Simulation summary

When Sn3YLa4 (space group No. 140) is calculated with r2SCAN, the 5d-projected electron count per La site in the occupied bands is 2.1, the normalized first moment of the occupied La 5d projected density of states about EF is -1.60 eV, the 4f-projected electron count per La site in the occupied bands is 0.1, the normalized first moment of the occupied La 4f projected density of states about EF is -1.26 eV, the 4d-projected electron count per Y site in the occupied bands is 2.0 and the normalized first moment of the occupied Y 4d projected density of states about EF is -1.43 eV.
When Sn6Rh6Ca (space group No. 71) is calculated with r2SCAN, the 4d-projected electron count per Rh site in the occupied bands is 8.4, the normalized first moment of the occupied Rh 4d projected density of states about EF is -2.53 eV, the 5s-projected electron count per Sn site in the occupied bands is 1.4, the normalized first moment of the occupied Sn 5s projected density of states about EF is -7.86 eV, the 5p-projected electron count per Sn site in the occupied bands is 2.6 and the normalized first moment of the occupied Sn 5p projected density of states about EF is -3.56 eV.
We ran r²SCAN+rVV10 on CsVSeS2 (space group P-1) and found that its 5p-projected electron count per Cs site in the occupied bands is 6.0, its normalized first moment of the occupied Cs 5p projected density of states about the VBM is -8.58 eV, its 3d-projected electron count per V site in the occupied bands is 3.7, its normalized first moment of the occupied V 3d projected density of states about the VBM is -2.77 eV, its 4p-projected electron count per Se site in the occupied bands is 4.5 and its normalized first moment of the occupied Se 4p projected density of states about the VBM is -2.75 eV.
We ran r²SCAN+rVV10 on TeOF2 (space group No. 4) and found that its 2p-projected electron count per F site in the occupied bands is 5.6 and its normalized first moment of the occupied F 2p projected density of states about the VBM is -2.81 eV.
When NpPa2Rb2Se6 (space group No. 12) is calculated with r²SCAN+rVV10, the 4p-projected electron count per Rb site in the occupied bands is 6.0, the normalized first moment of the occupied Rb 4p projected density of states about the VBM is -12.50 eV, the 6d-projected electron count per Pa site in the occupied bands is 2.3, the 5f-projected electron count per Pa site in the occupied bands is 1.9, the normalized first moment of the occupied Pa 5f projected density of states about the VBM is -1.01 eV and the 6d-projected electron count per Np site in the occupied bands is 1.9.
When Ga2CuIr4Sc (space group No. 123) is calculated with r2SCAN, the 3d-projected electron count per Sc site in the occupied bands is 1.9, the normalized first moment of the occupied Sc 3d projected density of states about EF is -3.09 eV, the 5d-projected electron count per Ir site in the occupied bands is 8.1, the normalized first moment of the occupied Ir 5d projected density of states about EF is -2.85 eV, the 3d-projected electron count per Cu site in the occupied bands is 9.7 and the normalized first moment of the occupied Cu 3d projected density of states about EF is -2.70 eV.
When Bi2PbK7B15O30 (space group No. 155) is calculated with r2SCAN, the 3p-projected electron count per K site in the occupied bands is 6.0, the normalized first moment of the occupied K 3p projected density of states about the VBM is -12.77 eV, the 6s-projected electron count per Pb site in the occupied bands is 1.9, the normalized first moment of the occupied Pb 6s projected density of states about the VBM is -5.96 eV, the 6p-projected electron count per Pb site in the occupied bands is 0.8 and the normalized first moment of the occupied Pb 6p projected density of states about the VBM is -3.79 eV.
When Ti5Mn4Sn (space group P4/mmm) is calculated with r2SCAN, the 3d-projected electron count per Ti site in the occupied bands is 3.0, the normalized first moment of the occupied Ti 3d projected density of states about EF is -1.67 eV, the 3d-projected electron count per Mn site in the occupied bands is 5.8, the normalized first moment of the occupied Mn 3d projected density of states about EF is -2.17 eV, the 5s-projected electron count per Sn site in the occupied bands is 1.4 and the normalized first moment of the occupied Sn 5s projected density of states about EF is -8.41 eV.
We ran r2SCAN on Al7Cu2YLa2 (space group No. 166) and found that its 5d-projected electron count per La site in the occupied bands is 2.5, its normalized first moment of the occupied La 5d projected density of states about EF is -2.06 eV, its 4f-projected electron count per La site in the occupied bands is 0.2, its normalized first moment of the occupied La 4f projected density of states about EF is -1.32 eV, its 4d-projected electron count per Y site in the occupied bands is 2.1 and its normalized first moment of the occupied Y 4d projected density of states about EF is -2.15 eV.
When MoAl2Ba3O8 (space group No. 164) is calculated with r²SCAN+U, the 2p-projected electron count per O site in the occupied bands is 5.2 and the normalized first moment of the occupied O 2p projected density of states about the VBM is -2.99 eV.
We ran r²SCAN+rVV10 on C13H13Cl4N2OSb (space group No. 2) and found that its 2p-projected electron count per N site in the occupied bands is 3.6, its normalized first moment of the occupied N 2p projected density of states about the VBM is -5.10 eV, its 1s-projected electron count per H site in the occupied bands is 0.7, its normalized first moment of the occupied H 1s projected density of states about the VBM is -6.01 eV, its 5s-projected electron count per Sb site in the occupied bands is 1.9 and its normalized first moment of the occupied Sb 5s projected density of states about the VBM is -6.89 eV.
When AgNiSr2As2 (space group No. 187) is calculated with r2SCAN, the 4p-projected electron count per As site in the occupied bands is 4.5 and the normalized first moment of the occupied As 4p projected density of states about EF is -2.55 eV.
When SrSb2Se4 (space group Cmcm) is calculated with r²SCAN+rVV10, the 5s-projected electron count per Sb site in the occupied bands is 1.9, the normalized first moment of the occupied Sb 5s projected density of states about the VBM is -8.58 eV, the 5p-projected electron count per Sb site in the occupied bands is 2.4, the 4p-projected electron count per Se site in the occupied bands is 4.8 and the normalized first moment of the occupied Se 4p projected density of states about the VBM is -2.67 eV.
When hexagonal LiAl2O6H6Br is calculated with r²SCAN+rVV10, the 4p-projected electron count per Br site in the occupied bands is 5.6 and the normalized first moment of the occupied Br 4p projected density of states about the VBM is -0.25 eV.
We ran r²SCAN+rVV10 on Ag2RbFrPo2 (space group No. 164) and found that its 4p-projected electron count per Rb site in the occupied bands is 6.0, its normalized first moment of the occupied Rb 4p projected density of states about the VBM is -11.56 eV, its 4d-projected electron count per Ag site in the occupied bands is 9.9, its normalized first moment of the occupied Ag 4d projected density of states about the VBM is -4.24 eV, its 6p-projected electron count per Po site in the occupied bands is 5.0 and its normalized first moment of the occupied Po 6p projected density of states about the VBM is -1.98 eV.
When Ag4RuSc5 (space group No. 123) is calculated with r2SCAN, the 3d-projected electron count per Sc site in the occupied bands is 1.8, the normalized first moment of the occupied Sc 3d projected density of states about EF is -1.82 eV, the 4d-projected electron count per Ru site in the occupied bands is 7.5, the normalized first moment of the occupied Ru 4d projected density of states about EF is -2.10 eV, the 4d-projected electron count per Ag site in the occupied bands is 9.7 and the normalized first moment of the occupied Ag 4d projected density of states about EF is -5.39 eV.